DFT results

compound	case	method	remark	enthalpy at 298 K relative to the separated reactants [kJ/mol]
reactant complex of the gas-phase abstraction TiCpCl3 + GeH3 → TiCpCl2 + GeH3Cl	total electron spin 1/2	PBE0-D3(BJ)//ωB97X-D3(BJ)	not checked against measurements	-8.4
product complex of the gas-phase abstraction Cu(iPr-amd) + O → Cu(CH3CH(CH3)NC(CH3)NC(CH3)CH3) + OH	triplet; iPr-amd: N,N'-diisopropylacetamidinate	ωB97M-V//ωB97X-D3(BJ)	not checked against measurements	-340.8
reactant adduct in the vapor-phase protolysis step MoOCl₄ + CH₃CH₂OH → MoO(CH₃CH₂O)Cl₃ + HCl	S = 0	ωB97M-V//ωB97X-D3(BJ)	not checked against measurements	-70.5
product-side complex on the gas-phase ligand-exchange pathway from Mo(CH₂CHCH₂)₄ + Si₂H₆ to MoH(CH₂CHCH₂)₃ + CH₂CHCH₂SiH₂SiH₃	S = 0	PBE0-D3(BJ)//ωB97X-D3(BJ)	not checked against measurements	-34.8
intermediate complex in the ligand exchange Ir(CH₃)F₅ + Al(CH₃)₃ → Ir(CH₃)₂F₄ + Al(CH₃)₂F in the gas phase	quartet state, no reacting bonds besides the old Ir-F and the new Al-F	PBE0-D3(BJ)//ωB97X-D3(BJ)	not checked against measurements; strong spin-orbit coupling is left out	-278.9
reactant complex of the gas-phase ligand exchange Pt(acac)2 + AlI3 → Pt(acac)I + Al(acac)I2	singlet; acac: acetylacetonate	r2SCAN-D4//ωB97X-D3(BJ)	not checked against measurements	-98.1
reactant complex of the gas-phase ligand exchange NiCl2 + Si(CH3)3(N(CH3)2) → Ni(N(CH3)2)Cl + SiCl(CH3)3	in the S = 1 spin state	PW6B95-D3(BJ)//ωB97X-D3(BJ)	not checked against measurements	-129.7
encounter complex for gas-phase conversion of SiH₃F and BH₃ into SiH₄ and BH₂F by ligand exchange	S = 0	PBE0-D3(BJ)//ωB97X-D3(BJ)	not checked against measurements	-83.4
reactant adduct in the vapor-phase protolysis step Ni(OH)Cl + H₂O → Ni(OH)₂ + HCl	in the S = 1 spin state	PBE0-D3(BJ)//ωB97X-D3(BJ)	not checked against measurements	-71.5
the product complex of the gas-phase ligand exchange GeCl4 + Ga(CH3)3 → GeCl3CH3 + Ga(CH3)2Cl	singlet	ωB97M-V//ωB97X-D3(BJ)	not checked against measurements	-132.4
product complex of the gas-phase ligand exchange MoO2(acac)2 + AlCl3 → MoO2(acac)Cl + Al(acac)Cl2	singlet; acac: acetylacetonate	PBE0-D3(BJ)//ωB97X-D3(BJ)	not checked against measurements	-196.4
encounter complex for gas-phase conversion of MoH₂Cl₂ and BH₃ into MoH₃Cl and BH₂Cl by ligand exchange	in the S = 1 spin state	PW6B95-D3(BJ)//ωB97X-D3(BJ)	not checked against measurements	-167.0